{"formula": "Zr4CN3", "sg": "Cmmm, orthorhombic", "case": "+1.5% biaxial strain in the (001) plane, other dimensions held", "xc": "MACE-MPA-0 (machine-learned potential)", "E_strain [meV/atom]": 9.952, "average in-plane stress (tensile positive) [GPa]": 8.260}
{"formula": "distrontium copper trioxide", "sg": "Immm, orthorhombic", "case": "-2.4% biaxial strain in the (001) plane, other dimensions held", "xc": "PET-OMat-S (machine-learned potential)", "E_strain [meV/atom]": 12.28, "average in-plane stress (tensile positive) [GPa]": -5.898}
{"formula": "HfNb3N4", "sg": "Pmm2, orthorhombic", "case": "-1.5% biaxial strain in the (010) plane", "xc": "PET-MAD-S 1.6 (machine-learned potential)", "E_strain [meV/atom]": 9.212, "average in-plane stress (tensile positive) [GPa]": -9.497}
{"formula": "wurtzite InSb", "sg": "P63mc", "case": "+0.75% uniaxial strain along [1-100]", "xc": "PET-OMAD-S (machine-learned potential)", "E_strain [meV/atom]": 0.321, "stress along the uniaxial loading direction (positive for tension) [GPa]": 0.399}
{"formula": "SiGe", "sg": "R-3m, rhombohedral", "case": "-2% biaxial strain in the (0001) plane", "xc": "SevenNet-l3i5 (machine-learned potential)", "E_strain [meV/atom]": 9.284, "average in-plane stress (tensile positive) [GPa]": -3.468}
{"formula": "TaW6", "sg": "I4/mmm, tetragonal", "case": "+0.75% biaxial strain in the (001) plane", "xc": "EAM (force field)", "E_strain [meV/atom]": 2.792, "average in-plane stress (tensile positive) [GPa]": 3.688}
{"formula": "KFe2BiAs", "sg": "I4mm, tetragonal", "case": "+2.25% biaxial strain in the (100) plane", "xc": "WC", "remark": "doubtful", "E_strain [meV/atom]": -0.177}
{"formula": "WSiC2", "sg": "Cm, monoclinic", "case": "+0.5% uniaxial strain along [100]", "xc": "DFT (PBEsol)", "E_strain [meV/atom]": 0.265, "stress along the uniaxial loading direction (positive for tension) [GPa]": 1.584}
{"formula": "CdZn2S2Se", "sg": "I-4m2", "case": "+1% uniaxial strain along [100]", "xc": "optB88-vdW", "E_strain [meV/atom]": 0.483, "stress along the uniaxial loading direction (positive for tension) [GPa]": 0.653}
{"formula": "GaAlO3", "sg": "Cm", "case": "+2% uniaxial strain along [001]", "xc": "PET-MAD-S 1.6 (machine-learned potential)", "E_strain [meV/atom]": 3.355, "stress along the uniaxial loading direction (positive for tension) [GPa]": 5.477}
{"formula": "Na2HgO2", "sg": "I4/mmm, tetragonal", "case": "+0.8% biaxial strain in the (001) plane", "xc": "DFT (PBE)", "E_strain [meV/atom]": 0.316, "average in-plane stress (tensile positive) [GPa]": 0.595}
{"formula": "InAlO3", "sg": "R3c", "case": "-2% biaxial strain in the (0001) plane", "xc": "MACE-MPA-0 (machine-learned potential)", "E_strain [meV/atom]": 11.94, "average in-plane stress (tensile positive) [GPa]": -9.263}